Within r2SCAN+rVV10, LiBaBi [P6_3/mmc, #194] is found to have a lattice vibrational free energy at 50 K of 24 meV per atom, a lattice vibrational free energy at 100 K of 17 meV per atom, a lattice vibrational free energy at 200 K of -11 meV per atom, a lattice vibrational free energy at 298 K of -50 meV per atom, a lattice vibrational free energy at 600 K of -213 meV per atom and a lattice vibrational free energy at 1000 K of -489 meV per atom.
YB [Cmcm, #63] was studied in r2SCAN+rVV10, where its lattice vibrational free energy at 50 K equals 62 meV per atom, its lattice vibrational free energy at 100 K equals 60 meV per atom, its lattice vibrational free energy at 200 K equals 48 meV per atom, its lattice vibrational free energy at 298 K equals 29 meV per atom, its lattice vibrational free energy at 600 K equals -68 meV per atom and its lattice vibrational free energy at 1000 K equals -252 meV per atom.
Y3BiO7 [P-1, #2] was studied in DFT (r2SCAN), where its lattice vibrational free energy at 50 K equals 59 meV per atom, its lattice vibrational free energy at 100 K equals 58 meV per atom, its lattice vibrational free energy at 200 K equals 48 meV per atom, its lattice vibrational free energy at 298 K equals 30 meV per atom, its lattice vibrational free energy at 600 K equals -62 meV per atom and its lattice vibrational free energy at 1000 K equals -241 meV per atom.
Within DFT (r2SCAN), Ca2MgMnSe4 [P2/m] is found to have a lattice vibrational free energy at 50 K of 27 meV per atom, a lattice vibrational free energy at 100 K of 23 meV per atom, a lattice vibrational free energy at 200 K of 3 meV per atom, a lattice vibrational free energy at 298 K of -29 meV per atom, a lattice vibrational free energy at 600 K of -170 meV per atom and a lattice vibrational free energy at 1000 K of -416 meV per atom.
CsBa2SnS4Cl [I4/mcm, #140] was studied in r2SCAN+rVV10, where its lattice vibrational free energy at 50 K equals 26 meV per atom, its lattice vibrational free energy at 100 K equals 21 meV per atom, its lattice vibrational free energy at 200 K equals -4 meV per atom, its lattice vibrational free energy at 298 K equals -39 meV per atom, its lattice vibrational free energy at 600 K equals -191 meV per atom and its lattice vibrational free energy at 1000 K equals -452 meV per atom.
Ba2Ag2AsP [P-6m2, #187] was studied in r2SCAN+rVV10, where its lattice vibrational free energy at 50 K equals 21 meV per atom, its lattice vibrational free energy at 100 K equals 14 meV per atom, its lattice vibrational free energy at 200 K equals -13 meV per atom, its lattice vibrational free energy at 298 K equals -52 meV per atom, its lattice vibrational free energy at 600 K equals -215 meV per atom and its lattice vibrational free energy at 1000 K equals -490 meV per atom.
Within r2SCAN+rVV10, ZnGeSe2 [P3m1, #156] is found to have a lattice vibrational free energy at 50 K of 24 meV per atom, a lattice vibrational free energy at 100 K of 19 meV per atom, a lattice vibrational free energy at 200 K of -5 meV per atom, a lattice vibrational free energy at 298 K of -40 meV per atom, a lattice vibrational free energy at 600 K of -192 meV per atom and a lattice vibrational free energy at 1000 K of -452 meV per atom.
Within DFT (r2SCAN), ZnSnO2 [C2/m] is found to have a lattice vibrational free energy at 50 K of 50 meV per atom, a lattice vibrational free energy at 100 K of 47 meV per atom, a lattice vibrational free energy at 200 K of 32 meV per atom, a lattice vibrational free energy at 298 K of 8 meV per atom, a lattice vibrational free energy at 600 K of -103 meV per atom and a lattice vibrational free energy at 1000 K of -307 meV per atom.
C4H12N2NiO6S2 [P2_1/c, #14] was studied in r2SCAN+rVV10, where its lattice vibrational free energy at 50 K equals 206 meV per atom, its lattice vibrational free energy at 100 K equals 205 meV per atom, its lattice vibrational free energy at 200 K equals 200 meV per atom, its lattice vibrational free energy at 298 K equals 191 meV per atom, its lattice vibrational free energy at 600 K equals 144 meV per atom and its lattice vibrational free energy at 1000 K equals 44 meV per atom.
Within r2SCAN+rVV10, C4H6MnN6O3 [P2_1/c, #14] is found to have a lattice vibrational free energy at 50 K of 169 meV per atom, a lattice vibrational free energy at 100 K of 167 meV per atom, a lattice vibrational free energy at 200 K of 158 meV per atom, a lattice vibrational free energy at 298 K of 144 meV per atom, a lattice vibrational free energy at 600 K of 73 meV per atom and a lattice vibrational free energy at 1000 K of -65 meV per atom.
BaCu2Se2 [I4/mmm, #139] was studied in DFT (r2SCAN), where its lattice vibrational free energy at 50 K equals 18 meV per atom, its lattice vibrational free energy at 100 K equals 10 meV per atom, its lattice vibrational free energy at 200 K equals -20 meV per atom, its lattice vibrational free energy at 298 K equals -61 meV per atom, its lattice vibrational free energy at 600 K equals -234 meV per atom and its lattice vibrational free energy at 1000 K equals -522 meV per atom.
FeSn2F6 [P-1, #2] was studied in r2SCAN+U+rVV10, where its lattice vibrational free energy at 50 K equals 37 meV per atom, its lattice vibrational free energy at 100 K equals 33 meV per atom, its lattice vibrational free energy at 200 K equals 16 meV per atom, its lattice vibrational free energy at 298 K equals -12 meV per atom, its lattice vibrational free energy at 600 K equals -139 meV per atom and its lattice vibrational free energy at 1000 K equals -365 meV per atom.
Within DFT (r2SCAN), BaCa2V2O8 [R-3, #148] is found to have a lattice vibrational free energy at 50 K of 67 meV per atom, a lattice vibrational free energy at 100 K of 65 meV per atom, a lattice vibrational free energy at 200 K of 55 meV per atom, a lattice vibrational free energy at 298 K of 36 meV per atom, a lattice vibrational free energy at 600 K of -55 meV per atom and a lattice vibrational free energy at 1000 K of -232 meV per atom.
elpasolite (dipotassium sodium aluminum hexafluoride) was studied in DFT (r2SCAN), where its lattice vibrational free energy at 50 K equals 50 meV per atom, its lattice vibrational free energy at 100 K equals 48 meV per atom, its lattice vibrational free energy at 200 K equals 34 meV per atom, its lattice vibrational free energy at 298 K equals 12 meV per atom, its lattice vibrational free energy at 600 K equals -94 meV per atom and its lattice vibrational free energy at 1000 K equals -293 meV per atom.
Within DFT (r2SCAN), alpha-Fe6Ga5 is found to have a lattice vibrational free energy at 50 K of 33 meV per atom, a lattice vibrational free energy at 100 K of 30 meV per atom, a lattice vibrational free energy at 200 K of 13 meV per atom, a lattice vibrational free energy at 298 K of -15 meV per atom, a lattice vibrational free energy at 600 K of -143 meV per atom and a lattice vibrational free energy at 1000 K of -372 meV per atom.
Within r2SCAN+U, manganese(II) tellurite [Pnma, #62] is found to have a lattice vibrational free energy at 50 K of 56 meV per atom, a lattice vibrational free energy at 100 K of 54 meV per atom, a lattice vibrational free energy at 200 K of 43 meV per atom, a lattice vibrational free energy at 298 K of 23 meV per atom, a lattice vibrational free energy at 600 K of -77 meV per atom and a lattice vibrational free energy at 1000 K of -265 meV per atom.
Within r2SCAN+rVV10, YbBr2 [Pbca] is found to have a lattice vibrational free energy at 50 K of 16 meV per atom, a lattice vibrational free energy at 100 K of 8 meV per atom, a lattice vibrational free energy at 200 K of -23 meV per atom, a lattice vibrational free energy at 298 K of -66 meV per atom, a lattice vibrational free energy at 600 K of -243 meV per atom and a lattice vibrational free energy at 1000 K of -537 meV per atom.
Within DFT (r2SCAN), A15 V3Ir is found to have a lattice vibrational free energy at 50 K of 41 meV per atom, a lattice vibrational free energy at 100 K of 39 meV per atom, a lattice vibrational free energy at 200 K of 27 meV per atom, a lattice vibrational free energy at 298 K of 4 meV per atom, a lattice vibrational free energy at 600 K of -106 meV per atom and a lattice vibrational free energy at 1000 K of -311 meV per atom.
Within DFT (r2SCAN), La3Si6N11 [P4bm, #100] is found to have a lattice vibrational free energy at 50 K of 94 meV per atom, a lattice vibrational free energy at 100 K of 93 meV per atom, a lattice vibrational free energy at 200 K of 87 meV per atom, a lattice vibrational free energy at 298 K of 75 meV per atom, a lattice vibrational free energy at 600 K of 9 meV per atom and a lattice vibrational free energy at 1000 K of -130 meV per atom.
EuZn2As2 [P-3m1, #164] was studied in DFT (r2SCAN), where its lattice vibrational free energy at 50 K equals 24 meV per atom, its lattice vibrational free energy at 100 K equals 19 meV per atom, its lattice vibrational free energy at 200 K equals -5 meV per atom, its lattice vibrational free energy at 298 K equals -40 meV per atom, its lattice vibrational free energy at 600 K equals -191 meV per atom and its lattice vibrational free energy at 1000 K equals -451 meV per atom.
Within r2SCAN+U, AgFeV2O7 [P-1] is found to have a lattice vibrational free energy at 50 K of 68 meV per atom, a lattice vibrational free energy at 100 K of 66 meV per atom, a lattice vibrational free energy at 200 K of 54 meV per atom, a lattice vibrational free energy at 298 K of 35 meV per atom, a lattice vibrational free energy at 600 K of -60 meV per atom and a lattice vibrational free energy at 1000 K of -240 meV per atom.
Within DFT (r2SCAN), InAl3(BO3)4 [R32, #155] is found to have a lattice vibrational free energy at 50 K of 110 meV per atom, a lattice vibrational free energy at 100 K of 109 meV per atom, a lattice vibrational free energy at 200 K of 105 meV per atom, a lattice vibrational free energy at 298 K of 96 meV per atom, a lattice vibrational free energy at 600 K of 40 meV per atom and a lattice vibrational free energy at 1000 K of -84 meV per atom.
Ba4Bi2O [I4mm, #107] was studied in r2SCAN+rVV10, where its lattice vibrational free energy at 50 K equals 16 meV per atom, its lattice vibrational free energy at 100 K equals 7 meV per atom, its lattice vibrational free energy at 200 K equals -26 meV per atom, its lattice vibrational free energy at 298 K equals -71 meV per atom, its lattice vibrational free energy at 600 K equals -254 meV per atom and its lattice vibrational free energy at 1000 K equals -556 meV per atom.
Sr6SnO8 [Fm-3m, #225] was studied in DFT (r2SCAN), where its lattice vibrational free energy at 50 K equals 47 meV per atom, its lattice vibrational free energy at 100 K equals 45 meV per atom, its lattice vibrational free energy at 200 K equals 32 meV per atom, its lattice vibrational free energy at 298 K equals 11 meV per atom, its lattice vibrational free energy at 600 K equals -96 meV per atom and its lattice vibrational free energy at 1000 K equals -295 meV per atom.